Simulation summary

compound, space group, case, method, remark, electronic density of states near the Fermi level (within about 0.2 eV) [states/eV per atom]
Ba2Rh, "P-3m1, #164", "(11-20) facet, 4.4 Å thin film", DFT (r2SCAN), -, 0.952
Y6In3O2, "I4/mmm, #139", "(101) facet, 9.1 Å thin film", DFT (r2SCAN), -, 0.679
Zr3CoNi2Al3, P-62m, "(10-10) surface, 5.9 Å film", DFT-PBEsol, -, 1.026
MgYAuAg, -, "(110)-cut slab, t ≈ 7 Å, outermost Ag atoms replaced with In", DFT (r2SCAN), -, 0.604
LaTiIr2Ga, I-4m2, -, DFT (r2SCAN), -, 0.750
orthorhombic CoSe2, Pnnm, "(010) surface, 8.6 Å film", BEEF-vdW, -, 0.759
RhPt2Zn3, P4/mmm, -, hybrid DFT (HSE06), -, 0.145
ScTi2Ga4, I4/mmm, -, HISS, -, 0.430
Y3GeTe2, Immm, -, hybrid DFT (HSE06), -, 0.284
ordered NiGa0.8Al0.2, "P4/mmm, #123", "(110) facet, 8.2 Å thin film", DFT (LDA), doubtful, 0.573
hcp Sn, "P63/mmc, #194", "(0001) facet, 5.3 Å thin film", MS0, -, 0.388
Ta2Mo5, "I4/mmm, #139", -, DFT (r2SCAN), -, 0.478